Relaxed structures from a DFT study of Ta(CH3)3Cl2 adsorbed on Si-terminated TaSi2(10-12) precovered with 13.8 H per nm²

They can include metastable forms and reference structures, such as a clean host or a free molecule. Learned potentials proposed many of the starting structures, and made any amorphous part.

A slab (C3Cl2H30Si60Ta28), relaxed in rev-vdW-DF2 with the first 45 atoms held:
123
Lattice="14.3049 0 0 -4.6427 10.6756 0 0 0 27.5" pbc="T T F"
Si 10.787 1.638 6
Si 6.519 2.264 6.038
Si -0.298 5.197 6
Si 9.74 5.822 6.038
Si 2.923 8.755 6
Si -1.344 9.381 6.038
Si 13.721 0.529 6.488
Si 2.636 4.087 6.488
Si 5.857 7.646 6.488
Ta 8.317 0.564 6.88
Si 4.068 1.101 6.86
Ta 11.538 4.123 6.88
Si 7.289 4.66 6.86
Ta 0.454 7.681 6.88
Si 10.509 8.218 6.86
Ta 0.257 3.004 7.31
Ta 3.478 6.563 7.31
Ta 6.698 10.121 7.31
Ta 1.67 0.107 7.74
Ta 4.891 3.665 7.74
Ta 8.112 7.224 7.74
Si 9.069 3.049 7.759
Si -2.015 6.607 7.759
Si 1.205 10.166 7.759
Si 12.182 1.921 8.132
Si 1.098 5.48 8.132
Si 4.319 9.038 8.132
Si 6.761 2.045 8.581
Si 2.493 2.671 8.62
Si 9.981 5.604 8.581
Si 5.714 6.229 8.62
Si -1.103 9.162 8.581
Si 8.935 9.788 8.62
Si 9.695 0.936 9.069
Si -1.389 4.494 9.069
Si 1.831 8.053 9.069
Si 0.042 1.508 9.442
Si 3.263 5.067 9.442
Si 6.483 8.625 9.442
Ta 4.291 0.971 9.461
Ta 7.512 4.53 9.461
Ta 10.733 8.088 9.461
Ta 10.536 3.411 9.891
Ta -0.548 6.97 9.891
Ta 2.672 10.528 9.891
Ta 11.948 0.505 10.302
Si 5.046 3.485 10.324
Ta 0.874 4.069 10.311
Si 8.255 6.994 10.331
Ta 4.084 7.638 10.297
Si -2.816 10.608 10.323
Si 8.191 2.288 10.707
Si 11.403 5.835 10.665
Si 0.318 9.405 10.676
Si 12.777 3.066 11.153
Si 1.706 6.636 11.155
Si 9.21 9.613 11.217
Si 4.933 10.165 11.156
Si 5.923 6.049 11.32
Si 2.707 2.494 11.456
Si 8.952 4.886 11.618
Si 5.681 1.358 11.668
Si -2.2 8.465 11.659
Ta 0.258 1.422 12.047
Ta 3.485 5.004 12.044
Ta 6.795 8.514 12.019
Si 10.355 1.907 12.09
Si -0.706 5.432 12.096
Si 2.55 8.975 12.094
Ta 3.4 0.155 12.434
Ta 6.628 3.75 12.377
Ta 9.713 7.348 12.505
Ta 11.203 4.414 12.84
Si 12.092 0.417 12.929
Ta 7.944 0.841 12.874
Si 4.345 7.503 12.942
Ta 0.069 7.965 12.872
Si 1.014 3.934 12.961
H 8.276 8.413 13.314
Si 4.327 2.97 13.397
Si 7.284 6.134 13.431
Si -3.721 10.016 13.409
Si -2.28 6.74 13.493
Si 1.012 10.291 13.499
H 0.764 1.097 13.771
Si 13.043 2.789 13.803
H 3.856 4.624 13.796
Si 1.816 6.196 13.787
Si 5.181 9.85 13.775
H 8.873 6.347 13.929
H -2.148 10.176 13.973
H 4.31 0.514 14.088
Si 8.453 3.238 14.117
H 5.897 3.482 14.071
H 10.676 7.577 14.155
H 9.977 3.803 14.251
H 6.73 0.395 14.446
H 8.848 1.603 14.373
H 11.828 5.347 14.445
H -1.193 7.518 14.422
H 0.875 8.851 14.41
H 3.886 2.647 14.791
H 6.734 6.493 14.785
H -4.2 9.804 14.813
H 2.15 5.982 15.243
H 5.514 9.563 15.22
H -0.95 2.492 15.253
H 8.248 3.482 15.589
H 1.557 2.33 15.85
H 2.6 0.874 15.945
H 4.272 5.118 16.041
H 5.772 4.157 16.258
C 2.181 1.715 16.518
C 4.843 4.49 16.745
Cl 5.335 1.291 17.046
H 1.521 1.307 17.308
Ta 3.683 2.867 17.548
H 5.111 5.123 17.612
Cl 2.01 4.404 18.042
C 3.902 2.499 19.65
H 4.71 1.791 19.875
H 2.954 2.097 20.047
H 4.102 3.45 20.169

A slab (C3Cl2H30Si60Ta28), relaxed in rev-vdW-DF2 with the first 45 atoms held:
123
Lattice="14.3049 0 0 -4.6427 10.6756 0 0 0 27.5" pbc="T T F"
Si 10.787 1.638 6
Si 6.519 2.264 6.038
Si -0.298 5.197 6
Si 9.74 5.822 6.038
Si 2.923 8.755 6
Si -1.344 9.381 6.038
Si 13.721 0.529 6.488
Si 2.636 4.087 6.488
Si 5.857 7.646 6.488
Ta 8.317 0.564 6.88
Si 4.068 1.101 6.86
Ta 11.538 4.123 6.88
Si 7.289 4.66 6.86
Ta 0.454 7.681 6.88
Si 10.509 8.218 6.86
Ta 0.257 3.004 7.31
Ta 3.478 6.563 7.31
Ta 6.698 10.121 7.31
Ta 1.67 0.107 7.74
Ta 4.891 3.665 7.74
Ta 8.112 7.224 7.74
Si 9.069 3.049 7.759
Si -2.015 6.607 7.759
Si 1.205 10.166 7.759
Si 12.182 1.921 8.132
Si 1.098 5.48 8.132
Si 4.319 9.038 8.132
Si 6.761 2.045 8.581
Si 2.493 2.671 8.62
Si 9.981 5.604 8.581
Si 5.714 6.229 8.62
Si -1.103 9.162 8.581
Si 8.935 9.788 8.62
Si 9.695 0.936 9.069
Si -1.389 4.494 9.069
Si 1.831 8.053 9.069
Si 0.042 1.508 9.442
Si 3.263 5.067 9.442
Si 6.483 8.625 9.442
Ta 4.291 0.971 9.461
Ta 7.512 4.53 9.461
Ta 10.733 8.088 9.461
Ta 10.536 3.411 9.891
Ta -0.548 6.97 9.891
Ta 2.672 10.528 9.891
Ta 11.948 0.505 10.302
Si 5.045 3.486 10.325
Ta 0.875 4.066 10.31
Si 8.255 6.994 10.33
Ta 4.084 7.637 10.293
Si -2.815 10.612 10.321
Si 8.189 2.287 10.707
Si 11.402 5.836 10.664
Si 0.318 9.405 10.676
Si 1.708 6.635 11.15
Si 12.777 3.064 11.151
Si 9.21 9.612 11.214
Si 4.932 10.164 11.155
Si 5.925 6.048 11.313
Si 2.716 2.496 11.481
Si 8.953 4.887 11.619
Si 5.672 1.363 11.678
Si -2.202 8.464 11.657
Ta 0.257 1.42 12.05
Ta 6.793 8.515 12.018
Si 10.351 1.91 12.086
Ta 3.488 5.005 12.05
Si -0.708 5.433 12.09
Si 2.554 8.973 12.102
Ta 3.393 0.144 12.432
Ta 6.631 3.755 12.377
Ta 9.714 7.348 12.504
Ta 11.203 4.414 12.838
Si 12.089 0.422 12.928
Ta 7.942 0.846 12.879
Si 4.361 7.504 12.929
Ta 0.067 7.963 12.87
Si 1.002 3.922 12.959
H 8.274 8.416 13.311
Si 4.354 3.003 13.435
Si 7.283 6.138 13.43
Si -3.724 10.012 13.412
Si -2.279 6.741 13.495
Si 1.004 10.291 13.496
Si 1.787 6.178 13.741
H 0.758 1.095 13.776
Si 13.024 2.775 13.803
H 3.836 4.63 13.82
Si 5.211 9.886 13.769
H 8.874 6.35 13.928
H -2.154 10.175 13.978
H 4.3 0.491 14.093
Si 8.462 3.245 14.114
H 5.923 3.551 14.087
H 10.677 7.578 14.154
H 9.989 3.803 14.251
H 8.85 1.607 14.374
H 11.829 5.346 14.443
H -1.193 7.521 14.422
H 0.869 8.852 14.41
H 6.715 0.4 14.454
H 3.934 2.61 14.81
H 6.737 6.489 14.787
H -4.211 9.8 14.813
H 2.133 5.958 15.211
H 5.541 9.586 15.211
H -0.974 2.471 15.251
H 8.259 3.499 15.583
H 4.33 7.304 15.797
H 2.191 3.459 15.86
H 2.846 8.223 16.202
H 0.649 4.162 16.431
C 3.585 7.503 16.582
C 1.699 3.974 16.699
Cl 4.764 4.639 16.997
H 4.117 7.972 17.436
Ta 2.746 5.707 17.464
H 1.714 3.286 17.57
Cl 0.733 6.829 17.801
C 3.043 5.601 19.589
H 3.953 5.05 19.864
H 3.108 6.624 19.998
H 2.173 5.112 20.057

A slab (C3Cl2H30Si60Ta28), relaxed in rev-vdW-DF2 with the first 45 atoms held:
123
Lattice="14.3049 0 0 -4.6427 10.6756 0 0 0 27.5" pbc="T T F"
Si 10.787 1.638 6
Si 6.519 2.264 6.038
Si -0.298 5.197 6
Si 9.74 5.822 6.038
Si 2.923 8.755 6
Si -1.344 9.381 6.038
Si 13.721 0.529 6.488
Si 2.636 4.087 6.488
Si 5.857 7.646 6.488
Ta 8.317 0.564 6.88
Si 4.068 1.101 6.86
Ta 11.538 4.123 6.88
Si 7.289 4.66 6.86
Ta 0.454 7.681 6.88
Si 10.509 8.218 6.86
Ta 0.257 3.004 7.31
Ta 3.478 6.563 7.31
Ta 6.698 10.121 7.31
Ta 1.67 0.107 7.74
Ta 4.891 3.665 7.74
Ta 8.112 7.224 7.74
Si 9.069 3.049 7.759
Si -2.015 6.607 7.759
Si 1.205 10.166 7.759
Si 12.182 1.921 8.132
Si 1.098 5.48 8.132
Si 4.319 9.038 8.132
Si 6.761 2.045 8.581
Si 2.493 2.671 8.62
Si 9.981 5.604 8.581
Si 5.714 6.229 8.62
Si -1.103 9.162 8.581
Si 8.935 9.788 8.62
Si 9.695 0.936 9.069
Si -1.389 4.494 9.069
Si 1.831 8.053 9.069
Si 0.042 1.508 9.442
Si 3.263 5.067 9.442
Si 6.483 8.625 9.442
Ta 4.291 0.971 9.461
Ta 7.512 4.53 9.461
Ta 10.733 8.088 9.461
Ta 10.536 3.411 9.891
Ta -0.548 6.97 9.891
Ta 2.672 10.528 9.891
Ta 11.947 0.505 10.302
Si 5.045 3.488 10.327
Ta 0.875 4.067 10.312
Si 8.254 6.993 10.332
Ta 4.085 7.639 10.296
Si -2.815 10.61 10.32
Si 8.189 2.289 10.708
Si 11.402 5.836 10.664
Si 0.319 9.405 10.675
Si 12.777 3.065 11.152
Si 1.707 6.636 11.156
Si 9.206 9.611 11.205
Si 4.932 10.168 11.156
Si 5.923 6.05 11.318
Si 2.712 2.498 11.483
Si 8.952 4.886 11.619
Si 5.673 1.364 11.676
Si -2.193 8.46 11.651
Ta 0.258 1.419 12.048
Ta 3.486 5.006 12.048
Ta 6.793 8.518 12.017
Si 10.355 1.908 12.091
Si -0.708 5.431 12.091
Si 2.551 8.975 12.098
Ta 3.394 0.144 12.43
Ta 6.628 3.755 12.38
Ta 9.721 7.353 12.502
Ta 11.202 4.418 12.838
Si 12.092 0.416 12.932
Ta 7.94 0.847 12.876
Si 4.348 7.503 12.94
Ta 0.072 7.96 12.869
Si 1.009 3.932 12.962
H 8.281 8.42 13.305
Si 4.34 3.006 13.444
Si 7.288 6.144 13.425
Si -3.717 9.991 13.376
Si -2.274 6.741 13.498
Si 1.004 10.289 13.493
H 0.774 1.083 13.764
Si 13.04 2.793 13.799
H 3.842 4.641 13.813
Si 1.805 6.181 13.794
Si 5.176 9.852 13.771
H 8.879 6.353 13.924
H -2.151 10.147 13.964
H 4.299 0.506 14.087
Si 8.466 3.244 14.109
H 5.916 3.543 14.09
H 10.684 7.593 14.148
H 9.993 3.802 14.252
H 8.852 1.604 14.372
H 11.828 5.349 14.446
H -1.176 7.512 14.415
H 0.868 8.852 14.409
H 6.711 0.401 14.451
H 3.905 2.647 14.829
H 6.745 6.497 14.783
H -4.2 9.804 14.791
H 2.145 5.964 15.249
H 5.504 9.569 15.218
H -0.964 2.508 15.251
H 8.266 3.496 15.58
H 7.878 9.224 15.848
H 9.012 7.843 15.95
H 0.994 1.575 15.98
H 2.467 0.559 16.098
C 8.582 8.689 16.505
C 1.564 0.893 16.63
Cl -2.558 8.406 16.992
H 8 8.285 17.358
Ta -4.254 9.955 17.445
H 1.88 1.47 17.522
Cl 12.995 0.806 17.85
C -3.955 9.593 19.538
H 10.164 8.526 19.749
H -2.905 9.805 19.797
H 9.695 10.202 20.176

A slab (C3Cl2H30Si60Ta28), relaxed in rev-vdW-DF2 with the first 45 atoms held:
123
Lattice="14.3049 0 0 -4.6427 10.6756 0 0 0 27.5" pbc="T T F"
Si 10.787 1.638 6
Si 6.519 2.264 6.038
Si -0.298 5.197 6
Si 9.74 5.822 6.038
Si 2.923 8.755 6
Si -1.344 9.381 6.038
Si 13.721 0.529 6.488
Si 2.636 4.087 6.488
Si 5.857 7.646 6.488
Ta 8.317 0.564 6.88
Si 4.068 1.101 6.86
Ta 11.538 4.123 6.88
Si 7.289 4.66 6.86
Ta 0.454 7.681 6.88
Si 10.509 8.218 6.86
Ta 0.257 3.004 7.31
Ta 3.478 6.563 7.31
Ta 6.698 10.121 7.31
Ta 1.67 0.107 7.74
Ta 4.891 3.665 7.74
Ta 8.112 7.224 7.74
Si 9.069 3.049 7.759
Si -2.015 6.607 7.759
Si 1.205 10.166 7.759
Si 12.182 1.921 8.132
Si 1.098 5.48 8.132
Si 4.319 9.038 8.132
Si 6.761 2.045 8.581
Si 2.493 2.671 8.62
Si 9.981 5.604 8.581
Si 5.714 6.229 8.62
Si -1.103 9.162 8.581
Si 8.935 9.788 8.62
Si 9.695 0.936 9.069
Si -1.389 4.494 9.069
Si 1.831 8.053 9.069
Si 0.042 1.508 9.442
Si 3.263 5.067 9.442
Si 6.483 8.625 9.442
Ta 4.291 0.971 9.461
Ta 7.512 4.53 9.461
Ta 10.733 8.088 9.461
Ta 10.536 3.411 9.891
Ta -0.548 6.97 9.891
Ta 2.672 10.528 9.891
Ta 11.949 0.507 10.302
Si 5.045 3.485 10.324
Ta 0.877 4.069 10.312
Si 8.255 6.994 10.329
Ta 4.083 7.639 10.299
Si -2.818 10.611 10.322
Si 8.191 2.289 10.701
Si 11.404 5.835 10.666
Si 0.317 9.404 10.676
Si 1.705 6.632 11.147
Si 12.78 3.07 11.155
Si 9.206 9.609 11.217
Si 4.935 10.167 11.152
Si 5.915 6.042 11.312
Si 2.71 2.49 11.475
Si 8.953 4.884 11.623
Si 5.667 1.362 11.672
Si -2.202 8.463 11.657
Ta 0.253 1.415 12.045
Ta 3.48 4.996 12.045
Ta 6.784 8.504 12.021
Si 10.355 1.912 12.087
Si -0.702 5.437 12.098
Si 2.548 8.982 12.096
Ta 3.391 0.143 12.434
Ta 6.629 3.749 12.375
Ta 9.707 7.347 12.511
Ta 11.204 4.414 12.842
Si 12.107 0.444 12.93
Ta 7.939 0.853 12.868
Si 4.332 7.532 12.948
Ta 0.076 7.966 12.875
Si 1.041 3.988 12.966
H 8.265 8.412 13.322
Si 4.337 2.999 13.438
Si 7.301 6.132 13.404
Si -3.731 10.021 13.419
Si -2.276 6.743 13.49
Si 1.006 10.302 13.492
H 0.772 1.122 13.771
Si -1.154 2.894 13.813
H 3.882 4.659 13.803
Si 1.988 6.368 13.793
Si 5.251 9.956 13.757
H 8.883 6.352 13.941
H -2.157 10.177 13.98
H 4.299 0.509 14.087
Si 8.489 3.239 14.088
H 5.913 3.527 14.08
H 10.681 7.587 14.152
H 10.013 3.812 14.267
H 6.712 0.421 14.447
H 8.865 1.593 14.355
H 11.834 5.351 14.441
H -1.188 7.52 14.423
H 0.875 8.867 14.408
H 3.905 2.656 14.827
H 6.755 6.482 14.765
H -4.211 9.813 14.823
H 2.291 6.095 15.248
H 5.522 9.661 15.208
H -0.869 2.57 15.262
H 8.283 3.474 15.559
H 7.313 8.854 15.984
H 4.825 5.399 16.053
H 8.735 7.767 16.07
H 6.236 4.316 16.288
C 7.894 8.189 16.641
C 5.595 5.069 16.767
Cl 4.809 8.033 17.448
H 8.315 8.802 17.464
H 5.08 4.589 17.624
Ta 6.705 6.698 17.641
Cl 8.586 5.345 17.824
C 6.568 6.897 19.775
H 6.562 7.967 20.041
H 5.612 6.465 20.117
H 7.392 6.401 20.303
